O vacancy near the interface of SiO2 on a Si0.75Ge0.25(001) layer strained to the Si lattice, 0.9 Å into the Si0.75Ge0.25 from interface 1, total charge 0, reaction: Si-Si + HCl → Si-Cl + H-Si / HSE06 (remark: one path at one site in one model; not checked against measurements) / initial-state energy relative to the isolated neutral site and gas-phase HCl: 0.77 eV / final-state energy on the reaction path, measured from the unreacted neutral site and isolated HCl: -0.37 eV
the reaction BF3* → BF2* + F* on Pt(111) / RPBE//rev-vdW-DF2 (remark: not checked against measurements) / energy change of the surface reaction, each species adsorbed on its own: 1.49 eV
monoclinic HfO2 (P2_1/c), carbon atom occupying an oxygen lattice site complexed with an oxygen vacancy, on the O site with 4 Hf neighbours at a mean 2.20 Å and the O site with 3 Hf neighbours at a mean 2.08 Å, net spin 0 μB at charge 0 and 1 μB at charge -1 / HISS (remark: such values missed their lab check) / structural relaxation energy of the q = 0 state from the atomic positions of the q = -1 state: 1.16 eV / electron–phonon coupling strength (Huang–Rhys factor) in charge state 0, from the geometry of charge state -1: 38 / effective phonon energy ħΩ in charge state 0, along the 0/-1 configuration coordinate: 26 meV / structural relaxation energy of the q = -1 state from the atomic positions of the q = 0 state: 1.10 eV / electron–phonon coupling strength (Huang–Rhys factor) in charge state -1, from the geometry of charge state 0: 36 / effective phonon energy ħΩ in charge state -1, along the 0/-1 configuration coordinate: 25 meV
vacuum-separated ZrO2 (010) slab containing 6 cation planes and constructed from the non-centrosymmetric orthorhombic structure (space group Pca2_1), polar axis c, with 4 H2O taken up on each face per 27 Å² cell / r2SCAN on r2SCAN+rVV10 geometries (remark: not checked against measurements; some molecules are loosely bound and turn easily; sensitive to the arrangement of H) / magnitude of the vacuum-level step across the film: 0.02 eV
freestanding anatase (I41/amd) TiO2 (100) slab with 8 cation layers, 2×1 cell, with 2 × (3 O replaced by 2 N) on each face per 72 Å² cell / r2SCAN+rVV10 (remark: not checked against measurements) / surface formation energy (mean of both faces, relative to the crystal and free NH3 and H2O at 0 K): 3.17 J m⁻² / reaction energy per 3 O replaced by 2 N in the bare film, consuming NH3 and releasing H2O (negative if favorable): 4.950 eV / magnitude of the vacuum-level step across the film: 0.00 eV / ionisation potential shift relative to the clean slab (measured from the bulk valence band maximum, averaged over the two faces): -0.65 eV
clean Si(001)-2×1, gain peak (mostly the scissor of PH2 bonded to Si) in the infrared difference spectrum (after less before, reacting groups only, field normal to the surface, 20 cm-1 line width) of the step PH3(g) → PH2* + H* (at the two atoms of one dimer (bare Si and bare Si)), 2.4 nm² cell / r2SCAN+rVV10 (remark: the product may have lower forms) / ν̃_harm: 1075 cm⁻¹
O on N's site with added H near the interface of Al2O3 on Al0.25Ga0.75N(0001), 3.6 Å into the Al0.25Ga0.75N from interface 1, the Ga face, (0001), of Al0.25Ga0.75N against Al2O3 / HISS (remark: one site in one model; shallow levels aren't counted) / lowest-energy charge state with the Fermi level at the Al0.25Ga0.75N valence band edge: 2 e / stable charge state for the Fermi level at the Al0.25Ga0.75N conduction band minimum: 0.00 e
alpha-quartz SiO2 (P3_221), sulfur atom occupying an oxygen lattice site complexed with a zirconium atom occupying a silicon lattice site, charge -1, spin 1/2, about C1 symmetry, nucleus: O with 2 Si at 1.61 to 1.62 Å, 3.49 Å from the atom with the most spin / HSE06 / smallest-magnitude principal value of the ¹⁷O hyperfine tensor: -10.6 MHz / ¹⁷O HFC principal value Aii (second largest in magnitude): -10.7 MHz / oxygen-17 hyperfine interaction tensor eigenvalue farthest from zero: -13.2 MHz / core correction A1c to the ¹⁷O Fermi-contact hyperfine coupling: 0.29 MHz
P in place of one Ti atom 0.2 Å below the TiN(100) surface, P relaxes off the site / r2SCAN+rVV10 on rescaled rev-vdW-DF2 geometries (remark: the same calculation in rev-vdW-DF2 missed its lab check on pure metals) / ΔE_sub (P from PH3(g) − 3/2 H2(g), Ti to Ti(s)): 3.78 eV / segregation energy relative to the equivalent site 4.2 Å below the surface (negative if this site is favored): -2.49 eV
aqueous species Mg(C3H2O4)(OH)(H2O)3⁻, octahedral, singlet, ligand bound by 2 carboxyl O; ligand, in any protonation state: malonate / B3LYP-D4/C-PCM with no outer waters / O–H bond length for the most positively charged H: 0.970 Å / zero-point energy: 364.3 kJ/mol / coordination number of Mg: 6
Rh(100) with an adlayer of O atoms, 1.16 nm² cell / optB88-vdW//rev-vdW-DF2 / E_f per adsorbate at 0.9 nm⁻² (average, referenced to O2(g)): -2.20 eV / E_f per adsorbate at 2.6 nm⁻² (average, referenced to O2(g)): -2.20 eV
α-Al2O3, germanium atom occupying an aluminum lattice site complexed with an yttrium atom occupying an aluminum lattice site, charge 0, spin 1/2, about C3 symmetry, nucleus: O with 3 Al at 1.84 to 1.96 Å and 1 Ge at 1.98 Å, 1.98 Å from the atom with the most spin, mean of 3 alike / HSE06 (remark: this charge is never the stable one) / isotropic ¹⁷O HFCC: -129 MHz / axial component of the ¹⁷O hyperfine tensor, (A∥ − A_iso)/2: -18.8 MHz / ¹⁷O NQCC: 2.59 MHz / electric field gradient asymmetry parameter: 0.65 / Voronoi spin population of the atom: 0.113 electrons / spin-up minus spin-down s occupation in the atom's PAW sphere: 0.014 electrons
perovskite-type BaZrO3 in which carbon replaces 1 of the zirconium atoms in 8 formula units, stress-free, space group R3m, pseudocubic axes a ≤ b ≤ c / r2SCAN+rVV10 (remark: not checked against measurements; its symmetry isn't settled; includes local shifts around the defects) / average a-axis polar displacement of zirconium atoms: 0.051 Å / average polar displacement of Zr along b: 0.051 Å / c component of the average Zr polar displacement: 0.051 Å
hexagonal GaN, manganese atom occupying a gallium lattice site complexed with a scandium atom occupying a gallium lattice site, charge +2, spin 1, about Cs symmetry, nucleus: Ga with 4 N at 1.92 to 2.04 Å, 3.18 Å from the atom with the most spin, mean of 2 alike / PBEsol on HSE06 geometries (remark: the isotropic part lacks core polarization) / A_iso(⁶⁹Ga): 25.6 MHz / dipolar hyperfine coupling T(⁶⁹Ga) (A∥ = A_iso + 2T): 2.59 MHz
amorphous In-Ga-Zn oxide (In:Ga:Zn = 4:1:1), In atom (bonded to 6 O; 2.80 Å from the defect) at interstitial H (charge -1; as a hydroxyl; nearest metals Zn at 2.5 Å, In at 2.5 Å, In at 2.7 Å, In at 2.8 Å and In at 3.0 Å) / HSE06 on r2SCAN geometries (remark: such values missed their lab check, which had only other elements; a learned potential made the glass; metals trap two of the electrons, and in HSE06 such forms are almost never as stable as charge +1; includes a lasting rearrangement of the glass) / QCC C_Q for In-115: -175 MHz
CoSi2(111) (Si-terminated)/Ru(0001) CSL interface with P in place of Co, one solute atom per 0.86 nm², matched at 7:13 surface cells, rotated by 5.2°, Ru strained by 2% and 2% / RPBE (remark: the same calculation in r2SCAN missed its lab check; an idealized interface, with no sites tried inside the Ru; the conductor would break within itself first) / effect of solute on work of separation, per solute atom, Rice-Wang (positive = cohesion-enhancing, negative = embrittling), Ru-side fracture surface carrying the solute: -1.60 eV
gas-phase dissociative electron attachment e⁻ + TeCl(OtBu) → TeCl + OtBu⁻ / B2GP-PLYP-D3(BJ)//ωB97X-D3(BJ) (remark: not checked against measurements) / reaction threshold energy from thermochemistry at 0 K: 0.56 eV
amorphous multicomponent oxide with In, Ga and Zn cations in a mole ratio of 1:1:2, Zn atom (bonded to 4 O; 2.78 Å from the defect) at interstitial H (charge -1; as H on metal; nearest metals Zn at 1.7 Å, Zn at 1.8 Å, Zn at 2.8 Å, Zn at 3.0 Å and In at 3.0 Å) / LAK on r2SCAN geometries (remark: such values missed their lab check; a learned potential made the glass; usually not the lowest form at this charge; the sign means little, as η is near 1) / ⁶⁷Zn quadrupolar coupling constant C_Q: -17.1 MHz
amorphous InZnO_x (In/Zn = 1/1), In atom (bonded to 6 O at 2.17 to 2.45 Å), defect-free, quenched sample 5 / LAK on r2SCAN geometries (remark: such values missed their lab check, which had only other elements; a learned potential made the glass) / QCC C_Q for In-115: -117 MHz
amorphous Ga-Zn oxide (Ga:Zn = 2:1), O atom (bonded to 1 Ga and 2 Zn; 3.19 Å from the defect) at an O vacancy holding one H (charge -1; as H on metal; the missing O was bonded to 2 Ga and 1 Zn; nearest metals Ga at 1.8 Å, Ga at 1.9 Å, Ga at 3.1 Å, Ga at 3.1 Å and Zn at 3.3 Å) / r²SCAN (remark: not checked against measurements; a learned potential made the glass; metals trap two of the electrons; without the cell's charged background, about 0.2 eV higher per unit of positive charge; with the core hole its sign may differ) / initial-state chemical shift of the O 1s binding energy from its mean in the defect-free film: -0.70 eV / ΔEB(O 1s, initial state) with respect to the same site in the defect-free cell: 0.27 eV
ζ-Nb2O5, tin atom occupying a niobium lattice site / DD-RSH-CAM (remark: this method missed its lab check) / transition level ε(+/0) measured from the VBM: 1.47 eV / transition level ε(+/0) measured down from the CBM: 3.34 eV
gaseous Bi(SH)3, name: tris(sulfanyl)bismuth / binary-encounter-Bethe (BEB) theory on G0W0 levels//ωB97X-D3(BJ) (remark: this method missed its lab check) / peak total electron-impact ionisation cross-section: 18.4 Å²
amorphous In-Zn oxide (In:Zn = 2:1), O atom (neighbours In at 2.13 Å (which has 5 O), In at 2.14 Å (5 O), In at 2.14 Å (5 O), In at 2.38 Å (6 O)), defect-free, quenched sample 7, rearranged to a lower form, 1 eV broadening, energy scale calibrated to ZnO's measured peak / r2SCAN with a full core hole (remark: such values missed their lab check; a learned potential made the glass) / rising-edge energy at 0.25 Mb in the O K-edge absorption spectrum: 531.69 eV / intensity-weighted mean energy of the O K-edge absorption (528–548 eV): 538.24 eV / position of the 1st of 4 absorption peaks at the O K edge: 533.4 eV / O K-edge absorption peak energy (2nd of 4 peaks): 535.7 eV / energy position of peak 3 of 4 in the O K-edge absorption spectrum: 537.7 eV / O K-edge NEXAFS peak position (4th of 4): 545.3 eV
amorphous In-Ga-Zn oxide (In:Ga:Zn = 3:2:1), metal with a share of the trapped electrons at an O vacancy (charge 0) / HSE06 ΔSCF on r2SCAN geometries (remark: not checked against measurements; a learned potential made the glass; some sites may ionize in a larger cell; some sites aren't minima in HSE06; some sites include a lasting rearrangement of the glass) / In 3d BE shift vs. the defect-free film's In mean (average of the 9 sites with 5 O as bonded neighbors): -0.45 eV